Simulation summary

We ran HSEsol on the (0 1 0) monoclinic SnCdAsSb surface (Cc, No. 9) (17.9 Å thick film) and found that its calculated bandgap is 0.78 eV.
When HfTaS3Se (Pm) is calculated with TM, the calculated bandgap is 0.00 eV.
When orthorhombic ordered SrS0.25Te0.125Se0.625 (Immm, No. 71) is calculated with rMS-RPBEl, the calculated bandgap is 2.47 eV.
When monoclinic ordered Si2.5Ge1.5C (Cm, No. 8) is calculated with r2SCAN, the calculated bandgap is 0.00 eV.